Calculated properties

amorphous HfO2 with 6.7 F per nm², reaction F* + HfCl4 → Cl* + HfFCl3 at a full inhibitor layer of aniline (bound by aniline → aniline*; 3.3 per nm²), less one molecule per cell,, 1.19 nm² cell, gas at 10 Pa; transition-state theory on r2SCAN+rVV10 (remark: not checked against measurements; one patch of a glass that a learned potential made; the slab has a lower form; with estimated vibrations); log10 of the net rate per site in s⁻¹, ignoring competing reactions (150 °C): 4.2; log10 of the net rate per site in s⁻¹, ignoring competing reactions (250 °C): 4.1; log10 of the net rate per site in s⁻¹, ignoring competing reactions (350 °C): 4.1
bare TiN(100), reaction Mo(MeCp)(CO)2(NO) → O* + C8H7MoNO2* (Mo(MeCp)(CO)2(NO) = dicarbonyl(methylcyclopentadienyl)(nitrosyl)molybdenum) at a full inhibitor layer of aniline (bound by aniline → C6H6N* + ½ H2; 4.5 per nm²), less one molecule per cell,, 1.78 nm² cell, gas at 10 Pa; transition-state theory on r2SCAN+rVV10 (remark: not checked against measurements; from a constrained structure, not a true saddle; its electronic state is in doubt; other bonds change too; the top may be a constrained point on the way into the layer; with estimated vibrations); log10 of the net rate per site in s⁻¹, ignoring competing reactions (150 °C): -1.3; log10 of the net rate per site in s⁻¹, ignoring competing reactions (250 °C): -1.4; log10 of the net rate per site in s⁻¹, ignoring competing reactions (350 °C): -1.5
bare Cu(111) surface, reaction [C2H2N3]* + Ru(tmm)(CO)3 → [C2H2N3]Ru(tmm)(CO)2* + CO (Ru(tmm)(CO)3 = tricarbonyl(trimethylenemethane)ruthenium) at a full inhibitor layer of 1,2,4-triazole (bound by triazole → C2H2N3* + ½ H2; 5.4 per nm²), less one molecule per cell,, 1.48 nm² cell, gas at 10 Pa; transition-state theory on r2SCAN+rVV10 (remark: not checked against measurements; a spectator ligand has slipped on or left its metal; an unconfirmed saddle; its electronic state is in doubt; the top may be a constrained point on the way into the layer; with estimated vibrations); log10 of the net rate per site in s⁻¹, ignoring competing reactions (150 °C): -13.2; log10 of the net rate per site in s⁻¹, ignoring competing reactions (250 °C): -10.9; log10 of the net rate per site in s⁻¹, ignoring competing reactions (350 °C): -9.3
bare Ru(0001) surface, reaction [C4H9S]* + Al(iBu)3 → iBu* + [C4H9S]Al(iBu)2 (Al(iBu)3 = triisobutylaluminium) at a full inhibitor layer of butanethiol (bound by BuSH → C4H9S* + ½ H2; 5.7 per nm²), 1.57 nm² cell, gas at 10 Pa; transition-state theory on r2SCAN+rVV10 (remark: not checked against measurements; a surface atom is drawn up, over an unknown barrier; an inhibitor lifts off the surface, over an unknown barrier; from a constrained structure, not a true saddle; the final products' energy is unknown; with estimated vibrations); log10 of the net rate per site in s⁻¹, ignoring competing reactions (150 °C): -57.0; log10 of the net rate per site in s⁻¹, ignoring competing reactions (250 °C): -46.6; log10 of the net rate per site in s⁻¹, ignoring competing reactions (350 °C): -39.5
amorphous SiO2 surface bearing 4.1 OH groups per nm², reaction O-H* + MoO2Cl2 → O-MoO2Cl* + HCl at a full inhibitor layer of phenylphosphonic acid (bound by PhPO3H2 + OH* → PC6H6O3* + H2O; 3.4 per nm²), less one molecule per cell,, 1.45 nm² cell, gas at 10 Pa; transition-state theory on r2SCAN+rVV10 (remark: not checked against measurements; one patch of a glass that a learned potential made; the slab has a lower form; with estimated vibrations); log10 of the net rate per site in s⁻¹, ignoring competing reactions (250 °C): -0.8; log10 of the net rate per site in s⁻¹, ignoring competing reactions (400 °C): -0.8; log10 of the net rate per site in s⁻¹, ignoring competing reactions (550 °C): -0.8
bare W(110), reaction WF6 → WF5* + F* at a full inhibitor layer of bis(dimethylamino)dimethylsilane (bound by SiMe2(NMe2)2 → SiC4H12N* + C2H6N*; 1.3 per nm²), 1.48 nm² cell, gas at 10 Pa; transition-state theory on r2SCAN+rVV10 (remark: not checked against measurements; from a constrained structure, not a true saddle; other bonds change too; the inhibitors move aside, over an unknown barrier; the top may be a constrained point on the way into the layer; with estimated vibrations); log10 of the net rate per site in s⁻¹, ignoring competing reactions (250 °C): -3.7; log10 of the net rate per site in s⁻¹, ignoring competing reactions (400 °C): -2.8; log10 of the net rate per site in s⁻¹, ignoring competing reactions (550 °C): -2.1
a-Si3N4 with 4.3 NH2/nm² and 4.3 NH/nm², reaction N-H* + CCTBA → N-Co2(CO)6(C6H10·H)* (with further changes of bonds; CCTBA = dicobalt hexacarbonyl tert-butylacetylene), 1.16 nm² cell, gas at 10 Pa; transition-state theory on ωB97M-V//r2SCAN+rVV10 (remark: r2SCAN+rVV10 missed its lab check on sticking probabilities; a higher saddle may lie on the way; a lower path may exist; a lower, reacted state exists; its edge-sharing tetrahedra may be unusually reactive; its electronic state is in doubt; one patch of a glass that a learned potential made; other bonds change too; the product can fall back, so it assumes a further step that takes 1 s; the slab has a lower form; with estimated vibrations); log10 of the net rate per site in s⁻¹, ignoring competing reactions (150 °C): -15.6; log10 of the net rate per site in s⁻¹, ignoring competing reactions (250 °C): -12.9; log10 of the net rate per site in s⁻¹, ignoring competing reactions (350 °C): -12.6; log10 of the net rate per site in s⁻¹, ignoring competing reactions (450 °C): -12.7
amorphous Si2N2O with 1.7 NH2, 3.4 OH and 3.4 NH per nm², reaction O-H* + Mo(PhEt)2 → O-Mo(PhEt)(PhEt·H)* (Mo(PhEt)2 = bis(ethylbenzene)molybdenum), 1.18 nm² cell, gas at 10 Pa; transition-state theory on ωB97M-V//r2SCAN+rVV10 (remark: r2SCAN+rVV10 missed its lab check on sticking probabilities; a higher saddle may lie on the way; a lower path may exist; an unconfirmed saddle; from a constrained structure, not a true saddle; its edge-sharing tetrahedra may be unusually reactive; one patch of a glass that a learned potential made; the product can fall back, so it assumes a further step that takes 1 s; the slab has a lower form); log10 of the net rate per site in s⁻¹, ignoring competing reactions (150 °C): -14.1; log10 of the net rate per site in s⁻¹, ignoring competing reactions (250 °C): -14.3; log10 of the net rate per site in s⁻¹, ignoring competing reactions (350 °C): -14.4; log10 of the net rate per site in s⁻¹, ignoring competing reactions (450 °C): -14.4
a-MoO3 surface (4.1 OH nm⁻²) representing the native oxide of molybdenum, reaction MoCl5 → MoCl4* + Cl* at a full inhibitor layer of acetic acid (bound by AcOH + OH* → C2H3O2* + H2O; 4.1 per nm²), 1.46 nm² cell, gas at 10 Pa; transition-state theory on r2SCAN+rVV10 (remark: not checked against measurements; a product has no bond to the surface, and might desorb; a structure isn't fully relaxed; from a constrained structure, not a true saddle; may be too low, as electrons probably enter the slab's coarsely sampled conduction band; one patch of a glass that a learned potential made; the product can fall back, so it assumes a further step that takes 1 s; the reference layer relaxed to a lower form; the top may be a constrained point on the way into the layer; with estimated vibrations); log10 of the net rate per site in s⁻¹, ignoring competing reactions (250 °C): -0.1; log10 of the net rate per site in s⁻¹, ignoring competing reactions (400 °C): -3.1; log10 of the net rate per site in s⁻¹, ignoring competing reactions (550 °C): -5.0
bare Pt(111) surface, reaction Hf(NMe2)4 → C8H23HfN4* + H* (by C-H scission; Hf(NMe2)4 = tetrakis(dimethylamido)hafnium) at a full inhibitor layer of butylphosphonic acid (bound by BuPO3H2 → PC4H10O3* + ½ H2; 4.8 per nm²), less one molecule per cell,, 1.67 nm² cell, gas at 10 Pa; transition-state theory on rev-vdW-DF2//r2SCAN+rVV10 (remark: not checked against measurements; other bonds change too; the reference layer relaxed to a lower form; with estimated vibrations); log10 of the net rate per site in s⁻¹, ignoring competing reactions (150 °C): -19.7; log10 of the net rate per site in s⁻¹, ignoring competing reactions (250 °C): -17.1; log10 of the net rate per site in s⁻¹, ignoring competing reactions (350 °C): -15.3
H-terminated Si(100)-(2×1), one H per surface dimer atom, reaction MoOCl4 → MoOCl3* + Cl* (opening one of the surface's Si-Si bonds), 1.18 nm² cell, gas at 10 Pa; transition-state theory on optB88-vdW//r2SCAN+rVV10 (remark: r2SCAN+rVV10 missed its lab check on sticking probabilities; a higher saddle may lie on the way; a spin crossing wasn't calculated; an electron probably moves on adsorption; an unconfirmed saddle; from a constrained structure, not a true saddle; its electronic state is in doubt; the path was followed in a higher electronic state); log10 of the net rate per site in s⁻¹, ignoring competing reactions (150 °C): -3.0; log10 of the net rate per site in s⁻¹, ignoring competing reactions (250 °C): -2.4; log10 of the net rate per site in s⁻¹, ignoring competing reactions (350 °C): -2.1; log10 of the net rate per site in s⁻¹, ignoring competing reactions (450 °C): -3.0
uncovered cubic TaN(100) in a distorted form, reaction hexyne → C6H9* + H* (by C-H scission, with the H going to the surface's N; hexyne = 3-hexyne), 1.54 nm² cell, gas at 10 Pa; transition-state theory on rev-vdW-DF2//r2SCAN+rVV10 (remark: this method missed its lab check on sticking probabilities; a structure isn't fully relaxed; its electronic state is in doubt; other bonds change too; the ideal slab's distortion is peculiar to this cell; the product can fall back, so it assumes a further step that takes 1 s; with estimated vibrations); log10 of the net rate per site in s⁻¹, ignoring competing reactions (150 °C): -3.9; log10 of the net rate per site in s⁻¹, ignoring competing reactions (250 °C): -3.2; log10 of the net rate per site in s⁻¹, ignoring competing reactions (350 °C): -2.9; log10 of the net rate per site in s⁻¹, ignoring competing reactions (450 °C): -2.9
hydroxylated w-ZnO(0001) with 5.6 bridging OH nm⁻², reaction [C6H6N]* + MoO2Cl2 → Cl* + [C6H6N]MoO2Cl at a full inhibitor layer of aniline (bound by aniline + OH* → C6H6N* + H2O; 4.9 per nm²), less one molecule per cell,, 1.44 nm² cell, gas at 10 Pa; transition-state theory on rev-vdW-DF2//r2SCAN+rVV10 (remark: not checked against measurements; an unconfirmed saddle; the polar slab has an unscreened field; with estimated vibrations); log10 of the net rate per site in s⁻¹, ignoring competing reactions (250 °C): -0.3; log10 of the net rate per site in s⁻¹, ignoring competing reactions (400 °C): -0.6; log10 of the net rate per site in s⁻¹, ignoring competing reactions (550 °C): -0.8
amorphous WO3 with 4.1 × 10¹⁴ OH/cm² (model of W native oxide), reaction Ru(PhEt)(Et-chd) → C16H21Ru* + H* (by C-H scission; Ru(PhEt)(Et-chd) = (1-ethyl-1,4-cyclohexadiene)(ethylbenzene)ruthenium), 1.46 nm² cell, gas at 10 Pa; transition-state theory on optB88-vdW//r2SCAN+rVV10 (remark: r2SCAN+rVV10 missed its lab check on sticking probabilities; a lower path may exist; an electron probably moves on adsorption; crowded by its periodic images; one patch of a glass that a learned potential made; the adsorbed molecule is an ion; the path runs on past a lower product; the path was followed in a higher electronic state; the product can fall back, so it assumes a further step that takes 1 s; with estimated vibrations); log10 of the net rate per site in s⁻¹, ignoring competing reactions (150 °C): -16.2; log10 of the net rate per site in s⁻¹, ignoring competing reactions (250 °C): -14.2; log10 of the net rate per site in s⁻¹, ignoring competing reactions (350 °C): -14.2; log10 of the net rate per site in s⁻¹, ignoring competing reactions (450 °C): -14.3
bare Mo(110) surface, reaction MoF6 → MoF5* + F* at a full inhibitor layer of acetylacetone (enol) (bound by Hacac → C5H7O2* + ½ H2; 3.3 per nm²), 1.54 nm² cell, gas at 10 Pa; transition-state theory on rev-vdW-DF2//r2SCAN+rVV10 (remark: not checked against measurements; a product has no bond to the surface, and might desorb; each molecule is taken to wait as the bound ion; the adsorbed precursor is ionized, so this holds only at about one per cell; the product can fall back, so it assumes a further step that takes 1 s; with estimated vibrations); log10 of the net rate per site in s⁻¹, ignoring competing reactions (250 °C): -6.4; log10 of the net rate per site in s⁻¹, ignoring competing reactions (400 °C): -4.5; log10 of the net rate per site in s⁻¹, ignoring competing reactions (550 °C): -5.7
model ruthenium native oxide, disordered RuO2 on Ru(0001), OH density 3.8 per nm², reaction Ru(EtCp)2 → C14H17Ru* + H* (by C-H scission, on the surface's metal atoms; Ru(EtCp)2 = bis(ethylcyclopentadienyl)ruthenium) at a full inhibitor layer of aniline (bound by aniline + OH* → C6H6N* + H2O; 3.8 per nm²), less one molecule per cell,, 1.57 nm² cell, gas at 10 Pa; transition-state theory on r2SCAN+rVV10 (remark: not checked against measurements; its electronic state is in doubt; one patch of a glass that a learned potential made; other bonds change too; the inhibitors move aside, over an unknown barrier; the product can fall back, so it assumes a further step that takes 1 s; with estimated vibrations); log10 of the net rate per site in s⁻¹, ignoring competing reactions (150 °C): -7.2; log10 of the net rate per site in s⁻¹, ignoring competing reactions (250 °C): -8.5; log10 of the net rate per site in s⁻¹, ignoring competing reactions (350 °C): -9.4
2×1 reconstruction of the Si0.5Ge0.5 (100) surface terminated with one hydrogen per dimerized atom, reaction Ge-H* + MoF6 → Ge-MoF5* + HF, 1.22 nm² cell, gas at 10 Pa; transition-state theory on rev-vdW-DF2//r2SCAN+rVV10 (remark: this method missed its lab check on sticking probabilities; a higher saddle may lie on the way; an electron probably moves on adsorption; one random arrangement of the alloy; the path was followed in a higher electronic state; with estimated vibrations); log10 of the net rate per site in s⁻¹, ignoring competing reactions (150 °C): -10.6; log10 of the net rate per site in s⁻¹, ignoring competing reactions (250 °C): -8.6; log10 of the net rate per site in s⁻¹, ignoring competing reactions (350 °C): -7.1; log10 of the net rate per site in s⁻¹, ignoring competing reactions (450 °C): -6.1
amorphous Al2O3 with 7.2 OH per nm², carrying the product of O-H* + RuCpEt(CO)2 → O-RuEt(CO)2* + CpH, reaction RuEt(CO)2* + H2 → RuH(CO)2* + C2H6, 1.11 nm² cell, gas at 10 Pa; transition-state theory on ωB97M-V//r2SCAN+rVV10 (remark: not checked against measurements; a higher saddle may lie on the way; one patch of a glass that a learned potential made; the precursor's own reaction is doubtful; the slab has a lower form); log10 of the net rate per site in s⁻¹, ignoring competing reactions (150 °C): -2.7; log10 of the net rate per site in s⁻¹, ignoring competing reactions (250 °C): -1.8; log10 of the net rate per site in s⁻¹, ignoring competing reactions (350 °C): -1.1; log10 of the net rate per site in s⁻¹, ignoring competing reactions (450 °C): -0.6
bare Ir(111), reaction MoCl5 → MoCl5* (between the inhibitors) at a full inhibitor layer of (dimethylamino)trimethylsilane (bound by SiMe3(NMe2) → SiC5H14N* + ½ H2; 1.9 per nm²), 1.59 nm² cell, gas at 10 Pa; transition-state theory on rev-vdW-DF2//r2SCAN+rVV10 (remark: not checked against measurements; from a constrained structure, not a true saddle; the adsorbed precursor is ionized, so this holds only at about one per cell; the inhibitors move aside, over an unknown barrier; the product can fall back, so it assumes a further step that takes 1 s; the top may be a constrained point on the way into the layer; the top may be too high; with estimated vibrations); log10 of the net rate per site in s⁻¹, ignoring competing reactions (250 °C): 0.7
hydroxylated (0001) surface of hexagonal La2O3 with 10.0 OH groups per nm², reaction O-H* + Hf(NMe2)4 → O-Hf(NMe2)3* + HNMe2 (Hf(NMe2)4 = tetrakis(dimethylamido)hafnium), 1.20 nm² cell, gas at 10 Pa; transition-state theory on ωB97M-V//r2SCAN+rVV10 (remark: r2SCAN+rVV10 missed its lab check on sticking probabilities; a lower path may exist; includes a rearrangement of the surface; other bonds change too; the slab has a lower form; the surface has many forms, and lower ones may exist); log10 of the net rate per site in s⁻¹, ignoring competing reactions (150 °C): 4.1; log10 of the net rate per site in s⁻¹, ignoring competing reactions (250 °C): 4.1; log10 of the net rate per site in s⁻¹, ignoring competing reactions (350 °C): 4.0; log10 of the net rate per site in s⁻¹, ignoring competing reactions (450 °C): 3.5
wurtzite CoO(0001) with 5.7 bridging OH per nm² (a model of native cobalt oxide), reaction [C2H5O]* + Ru(tmm)(CO)3 → [C2H5O]Ru(tmm)(CO)2* + CO (Ru(tmm)(CO)3 = tricarbonyl(trimethylenemethane)ruthenium) at a full inhibitor layer of ethanol (bound by EtOH + OH* → C2H5O* + H2O; 5.7 per nm²), less one molecule per cell,, 1.40 nm² cell, gas at 10 Pa; transition-state theory on optB88-vdW//r2SCAN+rVV10 (remark: not checked against measurements; from a constrained structure, not a true saddle; other bonds change too; the final products' energy is unknown; this method nearly closes the oxide's gap; with estimated vibrations); log10 of the net rate per site in s⁻¹, ignoring competing reactions (150 °C): -33.6; log10 of the net rate per site in s⁻¹, ignoring competing reactions (250 °C): -27.3; log10 of the net rate per site in s⁻¹, ignoring competing reactions (350 °C): -23.0
GaN(0001) with a mixed 3:1 OH:H2O termination, one group on every top Ga atom, reaction O-H* + MoO2Cl2 → O-MoOCl2(OH)*, 1.05 nm² cell, gas at 10 Pa; transition-state theory on rev-vdW-DF2//r2SCAN+rVV10 (remark: this method missed its lab check on sticking probabilities; includes a rearrangement of the surface; other bonds change too; the polar slab has an unscreened field; the product can fall back, so it assumes a further step that takes 1 s; the slab has a lower form; with estimated vibrations); log10 of the net rate per site in s⁻¹, ignoring competing reactions (150 °C): -7.1; log10 of the net rate per site in s⁻¹, ignoring competing reactions (250 °C): -8.8; log10 of the net rate per site in s⁻¹, ignoring competing reactions (350 °C): -10.0; log10 of the net rate per site in s⁻¹, ignoring competing reactions (450 °C): -10.8
bare Co(0001) surface, reaction [C5H14NSi]* + CoCp(CO)2 → C5H5* + [C5H14NSi]Co(CO)2* (CoCp(CO)2 = dicarbonyl(cyclopentadienyl)cobalt) at a full inhibitor layer of (dimethylamino)trimethylsilane (bound by SiMe3(NMe2) → SiC5H14N* + ½ H2; 2.0 per nm²), 1.47 nm² cell, gas at 10 Pa; transition-state theory on r2SCAN+rVV10 (remark: not checked against measurements; from a constrained structure, not a true saddle; with estimated vibrations); log10 of the net rate per site in s⁻¹, ignoring competing reactions (150 °C): -20.1; log10 of the net rate per site in s⁻¹, ignoring competing reactions (250 °C): -13.8; log10 of the net rate per site in s⁻¹, ignoring competing reactions (350 °C): -9.8